First-principles data

Crystal  Case  Method  Remark  Result
clean TiN(100)  reaction [C8H17O3P]H* + MoCl5 → [C8H17O3P]MoCl4* + HCl at a full inhibitor layer of octylphosphonic acid (bound by OctPO3H2 → PC8H18O3* + ½ H2; 5.0 per nm²), 1.78 nm² supercell, gas pressure 10 Pa  transition-state theory on optB88-vdW//r²SCAN+rVV10  not checked against measurements; a higher saddle may lie on the way; the adsorbed precursor is ionized, so this holds only at about one per cell; with estimated vibrations  Arrhenius activation energy referenced to the adsorbed state at 400 °C 1.62 eV; decadic logarithm of the rate coefficient in s⁻¹ for reaction out of the adsorbed state at 400 °C -1.4
bare W(110)  reaction C4H11O3Si* + H2 → Si(nBu)(OH)3 + H* at a full inhibitor layer of butyltrihydroxysilane (bound by Si(nBu)(OH)3 → SiC4H11O3* + ½ H2; 5.4 per nm²), 1.48 nm² cell  r²SCAN+rVV10  this method missed its lab check on layers' densities and losses  ΔE<sub>r</sub> for forming the adsorbed products from the non-interacting reactants 1.05 eV; reaction energy between isolated reactants and isolated products 2.57 eV; reaction energy from the separated reactants to the separated products, with the surface annealed 2.13 eV; energy cost of desorbing the volatile by-product 1.52 eV
hydroxylated rutile SnO2(110), with 4.7 terminal OH and 4.7 bridging OH per nm²  reaction O-[C3H9Si]* + MoO2Cl2 → O-MoO2Cl* + [C3H9Si]Cl at a full inhibitor layer of (dimethylamino)trimethylsilane (bound by SiMe3(NMe2) + H* → SiC3H9* + C2H7N; 2.3 per nm²), 1.29 nm² cell  rev-vdW-DF2//r²SCAN+rVV10  not checked against measurements; an unconfirmed saddle; sensitive to the slab's thickness  E<sub>TS</sub> − E(separated reactants) 2.13 eV; activation energy from the adsorbed state 2.34 eV
amorphous HfO2 with 6.7 OH per nm²  reaction [C4H9S]* + Y(MeCp)3 → MeCp* + [C4H9S]Y(MeCp)2 (Y(MeCp)3 = tris(methylcyclopentadienyl)yttrium) at a full inhibitor layer of butanethiol (bound by BuSH + OH* → C4H9S* + H2O; 3.3 per nm²), less one molecule per cell,, 1.19 nm² cell, gas at 10 Pa  transition-state theory on ωB97M-V//r²SCAN+rVV10  not checked against measurements; from a constrained structure, not a true saddle; one patch of a glass that a learned potential made; the constraint may raise the top; the products lie above the transition state; with estimated vibrations  decadic logarithm of the rate coefficient in s⁻¹ for reaction out of the adsorbed state at 250 °C -10.2
Si(100)-(2×1), with one H on each dimer atom, carrying the product of Ru(PhEt)(Et-chd) → Ru(PhEt)* + Et-chd  H2 adsorbed, cell footprint 1.18 nm²  transition-state theory on rev-vdW-DF2//r²SCAN+rVV10  not checked against measurements; the precursor's own reaction is doubtful  E<sub>a</sub>(molecular desorption, 250 °C) in the Arrhenius rate law 0.00 eV; decadic logarithm of the molecular desorption rate constant in s⁻¹ at 150 °C 12.5; decadic logarithm of the molecular desorption rate constant in s⁻¹ at 250 °C 12.5; decadic logarithm of the molecular desorption rate constant in s⁻¹ at 350 °C 12.5; decadic logarithm of the molecular desorption rate constant in s⁻¹ at 450 °C 12.4
(2×1) oxygen-covered Mo(110) surface (½ ML in threefold sites)  reaction Ru(EtCp)2 → C14H17Ru* + H* (by C-H scission, on the surface's metal atoms; Ru(EtCp)2 = bis(ethylcyclopentadienyl)ruthenium) at a full inhibitor layer of (dimethylamino)trimethylsilane (bound by SiMe3(NMe2) → SiC3H9* + C2H6N*; 1.1 per nm²), cell footprint 1.82 nm²  r²SCAN+rVV10  an unconfirmed saddle; the inhibitors move aside, over an unknown barrier  q<sub>Bader</sub> of the reacting Mo atom at the transition state 0.59 e; q<sub>Bader</sub> of the reacting C atom at the transition state -0.35 e; q<sub>Bader</sub> of the reacting H atom at the transition state -0.16 e
clean NiAl(110)  reaction MoO2Cl2 → MoOCl2* + O* at a full inhibitor layer of butanethiol (bound by BuSH → C4H9S* + ½ H2; 6.5 per nm²), cell footprint 0.92 nm²  optB88-vdW//r²SCAN+rVV10  not checked against measurements; from a constrained structure, not a true saddle; includes a rearrangement of the surface; the inhibitors move aside, over an unknown barrier; the top may be a constrained point on the way into the layer  E<sub>TS</sub> − E(separated reactants) 1.17 eV; inhibitor-induced shift in transition-state energy (inhibited minus uninhibited surface, each at its best site) 2.97 eV
bare Cu(111) slab  tricarbonyl(trimethylenemethane)ruthenium adsorbed on a full inhibitor layer of p-toluidine (bound by toluidine → C7H8N* + ½ H2; 4.0 per nm²), less one molecule per cell,, cell footprint 1.48 nm²  transition-state theory on r²SCAN+rVV10  not checked against measurements; with estimated vibrations  E<sub>a</sub>(molecular desorption, 250 °C) in the Arrhenius rate law 0.52 eV; log10(ν<sub>des</sub> / s⁻¹) for desorption of the intact molecule at 250 °C 17.6; decadic logarithm of the molecular desorption rate constant in s⁻¹ at 150 °C 11.3; decadic logarithm of the molecular desorption rate constant in s⁻¹ at 250 °C 12.5
wz-CoO(0001) with 5.7 bridging OH nm⁻², as a model of the native oxide on cobalt  reaction MoO2Cl2 → MoO2Cl* + Cl* at a full inhibitor layer of aniline (bound by aniline + OH* → C6H6N* + H2O; 3.6 per nm²), cell footprint 1.40 nm²  r²SCAN+rVV10  not checked against measurements; a higher saddle may lie on the way; from a constrained structure, not a true saddle  E<sub>TS</sub> − E(separated reactants) -1.87 eV; activation energy from the adsorbed state 0.09 eV; inhibitor-induced shift in transition-state energy (inhibited minus uninhibited surface, each at its best site) 0.61 eV
Mo native oxide, modeled as a-MoO<sub>3</sub> with 4.1 OH/nm²  reaction Ru(cymene)(chd) → Ru(cymene)* + chd (Ru(cymene)(chd) = (1,3-cyclohexadiene)(p-cymene)ruthenium), cell footprint 1.46 nm²  HSE06-D3(BJ)//r²SCAN+rVV10  r2SCAN+rVV10 missed its lab check on barriers; a lower path may exist; from a constrained structure, not a true saddle; its electronic state is in doubt; one patch of a glass that a learned potential made  activation energy from the adsorbed state 1.90 eV; E<sub>TS</sub> − E(separated reactants) 0.10 eV
β-phase Si<sub>3</sub>N<sub>4</sub> (0001) facet with areal densities [Cl] = 6.0 nm⁻² and [NH] = 6.0 nm⁻²  reaction Cl* + MoF6 → F* + MoF5Cl, cell footprint 1.50 nm²  r²SCAN+rVV10  -  d(F–Si) of the new bond in the product 1.59 Å
bare Ru(0001)  reaction RuO4 → RuO4* (between the inhibitors) at a full inhibitor layer of butanoic acid (bound by nPrCOOH → C4H7O2* + ½ H2; 6.3 per nm²), 1.57 nm² cell  optB88-vdW//r²SCAN+rVV10  not checked against measurements; the inhibitors move aside, over an unknown barrier  ΔE<sub>r</sub> for forming the adsorbed products from the non-interacting reactants -2.54 eV